First-principles data

compound; space group; system; method; remark; defect formation energy [eV]
YLu2TaO7; Cmcm; point defect Vac_Y^{0}, 44-atom cell, from the pure elements; HSE; doubtful: it includes the strain energy of another functional's geometry; 15.26
La2Pt4ZnGa3; P-4m2; point defect Pt_La^{0}, 30-atom cell, from the pure elements; PET-OMat-S (machine-learned potential); -; 3.10
Sc3Zr3FeBi2; P-62m; point defect Sc_Zr^{0}, 27-atom cell, from the pure elements; HSE; doubtful: it includes the strain energy of another functional's geometry; -1.18
double perovskite Cs2NaSbCl6; -; point defect Vac_Cs^{0}, 30-atom cell, from the pure elements; SevenNet-l3i5+D3(BJ) (machine-learned potential); -; 4.01
ordered Sc0.625In0.375N; Pmmm; point defect Vac_Sc^{0} (site 2 of 2), 32-atom cell, from the pure elements; HSE; doubtful: it includes the strain energy of another functional's geometry; 10.83
ordered SnS0.2Te0.8; C2/m; point defect Vac_Sn^{0} (site 3 of 3), 30-atom cell, from the pure elements; r²SCAN; doubtful: the cells may differ in a second way, such as a distortion that only some of them made, so their differences needn't come from the stated change; 0.29
Zr4CO; Pnc2; neutral C vacancy, 24-atom cell, from the pure elements; MS-PBEl; doubtful: it includes the strain energy of another functional's geometry; 1.71
CrPt4; C2/m; neutral Pt vacancy (site 2 of 2), 30-atom cell, Cr-rich; r²SCAN; -; 0.86
Zr4Sn2CN; P-3m1; neutral Sn-on-Zr antisite (next to 3 C), 32-atom cell, from the pure elements; r²SCAN+SOC; -; 4.50
HfGa2-type TiAl2; -; point defect Vac_Al^{0} (next to 8 Al and 4 Ti), 24-atom cell, Ti-rich; SevenNet-0 (machine-learned potential); -; 0.93
Ca5Ag2Al; Fmmm; point defect Ag_Al^{0}, 32-atom cell, from the pure elements; GGA-PBEsol; -; -0.14
RaHfS3; Amm2; neutral S interstitial, 30-atom cell, from the pure elements; GGA-PBEsol; doubtful; 2.49